compound & system & functional & remark & mean partial charge from Bader analysis on the hafnium attached to it before momentum transfer [e] \\
\hline
F-modified a-HfO2 (O → 2 F, 5.0 per nm²), initially bare & recoil ejection of HfF5 from the surface, kick along the outward normal to the group HfF5 as a whole with ligands that it shared with its neighbours, which has 1 Hf-F and 4 F-Hf bonds to the surface and whose Hf lies 1.87 Å below the highest atom, 1.19 nm² cell at 0 K & r2SCAN meta-GGA & a learned potential made the glass & 2.69 \\